open-framework Si (Si24), substitutional iridium atom (site 3 of 3), 1 in 60
functional: HSE
net spin moment of the cell: 1 μB
largest spin moment on one atom: 0.126 μB

MgZrRhIn [F-43m], neutral Mg-on-Zr antisite, 32-atom cell
functional: GGA-PBEsol
remark: doubtful: the moment doesn't fit the electron count, so bands are partly filled on this k-mesh
net spin moment of the cell: 0.562 μB
largest spin moment on one atom: 0.032 μB

RbKZnGe [Amm2], Sr substituting for K, 1 in 8
functional: GGA-PBEsol
remark: doubtful
net spin moment of the cell: 0.250 μB
largest spin moment on one atom: 0.015 μB

InGaAl2S6 [#146], cadmium-for-aluminum substitution (site 1 of 2), 1 in 6
functional: optB88-vdW
remark: doubtful: the moment doesn't fit the electron count, so bands are partly filled on this k-mesh
net spin moment of the cell: 0.677 μB
largest spin moment on one atom: 0.045 μB

MgZnO2 [#113], neutral magnesium vacancy (site 2 of 2), 32-atom cell
functional: TASK
net spin moment of the cell: 1.987 μB
largest spin moment on one atom: 0.418 μB

Fe4CoGa2 [#166], osmium-for-iron substitution (next to 3 Co, 7 Fe and 4 Ga), 1 in 16
functional: N12
remark: doubtful
net spin moment of the cell: 34.76 μB

CsCaSbCl6 [P312], Pb substituting for Sb, 16.7% Pb
functional: GGA-PBEsol
remark: doubtful: the moment doesn't fit the electron count, so bands are partly filled on this k-mesh
net spin moment of the cell: 0.520 μB
largest spin moment on one atom: 0.036 μB

NaMnO4 [#14], iron-for-manganese substitution, 1 in 4
functional: GGA-PBEsol
net spin moment of the cell: 1 μB
largest spin moment on one atom: 0.579 μB

Ba3Hf2O7 [#139], scandium-for-hafnium substitution, 1 in 4
functional: GGA-PBEsol
remark: doubtful
net spin moment of the cell: 0.998 μB

BiNbO4 [#2], iridium-for-niobium substitution (site 1 of 2), 1 in 4
functional: PBEsol+SOC
remark: doubtful: the moment doesn't fit the electron count, so bands are partly filled on this k-mesh
net spin moment of the cell: 1.494 μB
largest spin moment on one atom: 0.677 μB
largest orbital moment on one atom, in size: 0.089 μB

CrPS4 [C2/m], Ge substituting for P, 1 in 6
functional: rVV10
net spin moment of the cell: 17 μB
largest spin moment on one atom: 2.700 μB

haydeeite (MgH6Cu3O6Cl2), neutral copper vacancy, 36-atom cell
functional: GGA-PBEsol
net spin moment of the cell: 3 μB
largest spin moment on one atom: 0.548 μB